Simulation summary

[RPBE//rev-vdW-DF2] BHCl2_ads on molybdenum (321) (remark: the same calculation in rev-vdW-DF2 missed its lab check on binding energies; some starts fell apart, so it may be short-lived): harmonic Gibbs free energy of adsorption at 10 Pa and 200 °C = -0.13 eV, harmonic Gibbs free energy of adsorption at 10 Pa and 300 °C = 0.13 eV, harmonic Gibbs free energy of adsorption at 10 Pa and 400 °C = 0.39 eV
[PBEsol on HSE06 geometries] a-Al2O3/a-In3GaZn2O8 stack, O vacancy with added 2 F (charge 0; 6.6 Å into the amorphous In3GaZn2O8 from the interface; nearest its centre are In at 1.2 Å, F at 1.4 Å and O at 2.1 Å) in a stack (remark: atoms' shifts narrowly missed their lab check; one small model of the interface; includes a wider rearrangement of the stack): defect-induced initial-state In 3d core-level shift for one atom 2.8 Å from the defect center = -0.30 eV, defect-induced initial-state O 1s core-level shift for one atom 2.9 Å from the defect center = 0.68 eV, defect-induced initial-state Zn 2p core-level shift for one atom 3.0 Å from the defect center = -0.05 eV, defect-induced initial-state O 1s core-level shift for one atom 3.3 Å from the defect center = -0.36 eV, defect-induced initial-state In 3d core-level shift for one atom 3.3 Å from the defect center = 0.31 eV, defect-induced initial-state O 1s core-level shift for one atom 3.4 Å from the defect center = -0.16 eV
[transition-state theory on rev-vdW-DF2//r²SCAN+rVV10] clean (111) surface of copper, tetrakis(dimethylamido)hafnium adsorbed on a full inhibitor layer of iodoethane (bound by EtI → C2H5* + I*; 2.7 per nm²), cell footprint 1.48 nm² (remark: not checked against measurements; with estimated vibrations): log10 of the molecular desorption rate constant in s⁻¹ at 150 °C = 12.9
[ωB97M-V//PBE0-D3(BJ)] gas-phase reaction Pb(NEtMe)4 → Pb(NHMe)(NEtMe)3 + C2H4 (remark: not checked against measurements): reaction enthalpy at 298 K = 74.9 kJ/mol, free energy change ΔG for the reaction at 298 K, 1 bar = 25 kJ/mol, free energy change ΔG for the reaction at 500 K, 1 bar = -10 kJ/mol, free energy change ΔG for the reaction at 700 K, 1 bar = -45 kJ/mol